Computed values

When BaTiO3 (perovskite) ((001)-oriented film under +3% biaxial strain, Amm2 phase, pseudocubic axes with a ≤ b) is calculated with DFT-PBEsol (remark: not checked against measurements), the lattice constant a is 4.110 Å, the lattice constant b is 4.110 Å, the lattice constant c is 3.885 Å, the volume per formula unit is 65.62 Å³ and the mean bond angle at the anions that join octahedra is 169.8 degrees.
We ran ωB97M-V//ωB97X-D3(BJ) on gaseous Os(OH)4 (name: tetrahydroxoosmium) and found that its Os 5d share of the extra electron's orbital in the relaxed anion is 72 %, its Os 6s share of the extra electron's orbital in the relaxed anion is 26 % and its root-mean-square radius of the extra electron's orbital in the relaxed anion is 1.4 Å.
We ran r²SCAN+rVV10 on rescaled rev-vdW-DF2 geometries on a layer of atomic H on the Ru/Si-terminated CsCl-type RuSi(110) surface (H coverage of 9.6 atoms/nm²) (remark: the same calculation in rev-vdW-DF2 missed its lab check on pure metals) and found that its mean adsorption energy per H atom (H taken from gaseous ½ H2, negative if exothermic) is -0.23 eV.
When an O atom (bonded to 3 Ga and 1 Zn at 1.85 to 2.18 Å) in amorphous InGaZnO4 quenched at 3 K/ps (undefected host, quenched structure no. 8) is calculated with r²SCAN with semicore states (remark: such values missed their lab check; a learned potential made the glass), the quadrupole coupling C_Q of ¹⁷O is -2.41 MHz.
When the etch step (*O)3SiF + HF(g) + MeOH(g) → (*O)2SiF2 + *OH + CH3OH(g) (HF breaking the Si-O back bond, with MeOH as the proton's relay) on single-silanol-terminated (101) surface of α-cristobalite SiO2 with a hydroxyl density of 4.9 nm⁻² (1.63 nm² supercell) is calculated with HSE06-D3(BJ)//r²SCAN+rVV10 with a CCSD(T) cluster correction (remark: r2SCAN+rVV10 missed its lab check on barriers; a better way to the gas may need less), the overall barrier (largest rise from any state to a later one, desorption included) is 1.71 eV.
When O_C-Sn_C in diamond (C) (charge -2, atom: O with 1 C at 1.27 Å and 1 Sn at 1.82 Å, part of the defect) is calculated with PBEsol ΔSCF on r²SCAN geometries (remark: such values missed their lab check), the core-level O 1s binding-energy shift (relative to interstitial O at charge 0) is -4.34 eV.
We ran r²SCAN+rVV10 on zinc blende AlN with Mg on 12.5% of the cation sites and Si on 12.5% of the cation sites (stress-free, one quasi-random Al36Mg6Si6N48 cell) and found that its volume per cation site is 20.93 Å³.
When the etch step (*Si)2(*SiF)GeF + HF(g) → (*Si)(*SiF)GeF2 + *SiH (HF breaking the Ge-Si back bond) on Si0.5Ge0.5(100)-(2×1), with one F on each dimer atom (site with one Ge atom initially bonded to one F (1.74 Å) and three Si (2.40, 2.41, 2.46 Å), 1.22 nm² surface cell) is calculated with r²SCAN+rVV10 (remark: one random arrangement of the alloy), the length of the new Ge-F bond in the product is 1.73 Å and the length of the new Si-H bond in the product is 1.49 Å.
When Al on Zn's site next to N on O's site in wurtzite ZnO (P63mc) (charge 0, Cs symmetry, local vibrational mode: the 8th highest of 9, in a phonon gap) is calculated with DFT-r2SCAN (remark: its lab check passed, but had no case like this), the harmonic wavenumber is 317 cm-1.
When a freestanding (001)-oriented monoclinic HfO2 (P21/c) thin film with a thickness of 8 cation layers (nothing adsorbed on either face) is calculated with r²SCAN on r²SCAN+rVV10 geometries (remark: not checked against measurements), the surface energy (mean of both faces) is 1.8 J/m², the energy relative to the bulk monoclinic (P21/c) phase is 364.7 meV per cation and the magnitude of the difference between its faces' vacuum levels is 0.01 eV.
We ran HSE06 on r²SCAN+rVV10 geometries on tetragonal (P42/nmc) Hf0.5Zr0.5O2:La,F with La at a cation-site fraction of 6.25% and F at an anion-site fraction of 3.12% (zero external stress, random alloy modelled by one Hf15Zr15La2O62F2 SQS) (remark: not checked against measurements) and found that its calculated band gap (counting any defect levels) is 5.9 eV.
We ran ωB97M-V//ωB97X-D3(BJ) on the gas-phase dissociation RhCp(CO)⁻ → Rh(CO)⁻ + Cp (remark: not checked against measurements) and found that its dissociation energy at 0 K is 3.43 eV.
We ran PBE0-D3(BJ)//ωB97X-D3(BJ) on the gas-phase ion-pair formation e⁻ + MoH2F → MoH2⁺ (rearranged) + F⁻ + e⁻ (remark: not checked against measurements) and found that its thermochemical threshold energy at 0 K is 8.95 eV.
We ran a collision-limit estimate on r²SCAN-D4//PBE0-D3(BJ) on the gas-phase reaction ZnMe(O2CH) → ZnMe + O2CH (remark: not checked against measurements) and found that its log10 of an upper bound on the high-pressure rate constant in s⁻¹ (200 °C) is -26.7, its log10 of an upper bound on the high-pressure rate constant in s⁻¹ (300 °C) is -18.9 and its log10 of an upper bound on the high-pressure rate constant in s⁻¹ (400 °C) is -13.3.
When a free-standing (100) nanofilm (thickness 0.64 nm) of molybdenum nitride Mo2N (I41/amd) (3 ML, T = 300 K, I ∥ [001]) is calculated with DFT-r2SCAN (remark: not checked against measurements), the ballistic conductance per width (Fermi level shifted by -0.2 eV) is 3.57 G₀/nm, the ballistic conductance per width (Fermi level shifted by -0.1 eV) is 4.07 G₀/nm, the ballistic conductance per width (Fermi level shifted by +0.1 eV) is 3.18 G₀/nm and the ballistic conductance per width (Fermi level shifted by +0.2 eV) is 4.33 G₀/nm.
When TaBr3 on Si-terminated TaSi2(10-12) is calculated with optB88-vdW//rev-vdW-DF2 (remark: the same calculation in rev-vdW-DF2 missed its lab check on binding energies; the surface itself rearranges), the harmonic free energy of adsorption at 10 Pa (200 °C) is -2.99 eV, the harmonic free energy of adsorption at 10 Pa (300 °C) is -2.68 eV and the harmonic free energy of adsorption at 10 Pa (400 °C) is -2.38 eV.